Computed values

According to RPBE//r2SCAN+rVV10, the removal of one surface atom as SiI2(g) on Si(111), H-capped at every top Si atom, with I in place of 2.6 H per nm² (1.15 nm² cell) (remark: not checked against measurements; an upper bound) has a removal energy (at the easiest site found, with any ligands taken from the surface) of 5.50 eV.
According to HSE06//r2SCAN+rVV10, the removal of one surface atom as H2O(g) on initially bare HfO2(-111) (monoclinic phase) + 5.3 HBr/nm² adsorbed (1.31 nm² cell) (remark: not checked against measurements; a rebuilt layer, which a real surface needn't reach; an upper bound) has a removal energy (at the easiest site found, with any ligands taken from the surface) of 1.12 eV.
At the rev-vdW-DF2//r2SCAN+rVV10 level, the removal of one surface atom as GeF4(g) on Si0.5Ge0.5(100)-(2×1), with one Cl on each dimer atom, after replacing 4.9 Cl per nm² by F (1.23 nm² cell) (remark: not checked against measurements; a rebuilt layer, which a real surface needn't reach; an upper bound; one random arrangement of the alloy) shows a removal energy (at the easiest site found, with any ligands taken from the surface) of 5.96 eV.
At the r2SCAN+rVV10 level, the removal of one surface atom as CuH(g) on H-adsorbed Cu(100) (θ = 23.7 H/nm², initially adsorbate-free surface) (1.01 nm² cell) (remark: not checked against measurements; a rebuilt layer, which a real surface needn't reach; an upper bound) shows a removal energy (at the easiest site found, with any ligands taken from the surface) of 3.48 eV.
According to rev-vdW-DF2//r2SCAN+rVV10, the removal of one surface atom as AlCl3(g) on Cl-adsorbed Al(111) (θ = 4.8 Cl/nm², initially adsorbate-free surface) (0.83 nm² cell) (remark: not checked against measurements; a rebuilt layer, which a real surface needn't reach; an upper bound) has a removal energy (at the easiest site found, with any ligands taken from the surface) of 1.26 eV.
According to HSE06//r2SCAN+rVV10, the removal of one surface atom as ZnCl2(g) on initially bare wurtzite ZnO(10-10) with 3.0 O/nm² each replaced by 2 Cl (1.34 nm² cell) (remark: not checked against measurements; a rebuilt layer, which a real surface needn't reach; an upper bound) has a removal energy (at the easiest site found, with any ligands taken from the surface) of 2.01 eV.